First-principles data

At the DFT-PBEsol level, VLi<sub>2</sub>Se<sub>2</sub> [#115] ([001]–[100] shear strain: +2.25%) shows a magnetic moment per atom of 0.60 μB/atom.

At the DFT-PBE level, ReMo<sub>3</sub>S<sub>8</sub> [#187] (+3% (0001) biaxial strain) shows a magnetic moment per atom of 0.04 μB/atom.